First-principles data

Within PBE+D3(BJ), a sheet of HfSn2Se6 (space group C2/m) (1 layer) is found to have an electron effective mass of 0.42 m_0.
The (110) facet of Fe3Pd (space group Fm-3m, #225) (6.2 Å thick film) was studied in GGA-PBE, where its magnetization M equals 2.2 μB/atom.
eta2-AlCu (space group C2/m) was studied in GGA-PBE, where its density of states within about 0.4 eV of the Fermi energy equals 0.222 states/eV per atom.
The (0001) facet of ilmenite TiNiO3 (space group R-3, #148) (13.6 Å thick film) was studied in GGA-PBEsol, where its γ_surf equals 1.5 J/m2.
Within HSE06@PBE, ZrHfGe2O8 (space group I-4, #82) is found to have a calculated VBM–CBM gap of 6.0 eV.
Neutral antisite tin on the platinum sublattice in PtSnS2Se2 (space group P3m1, #156) (24-atom simulation cell) was studied in LAK, where its calculated widest band gap in the vicinity of the Fermi level equals 0.658 eV and its calculated highest occupied to lowest unoccupied eigenvalue gap equals 0.658 eV.
Substitutional zinc on the indium site (next to 6 Sb) in InSb (space group Cmcm, #63) (sublattice concentration 1/12) was studied in GGA-PBE, where its density of states within about 0.4 eV of the Fermi energy equals 0.405 states/eV per atom.
chalcostibite CuSbS2 was studied in GGA-PBEsol, where its calculated Eg (direct) equals 0.908 eV. Experimentally, CuSbS2 (Pnma) has a smallest direct gap of 1.6 eV (300 K, optical absorption).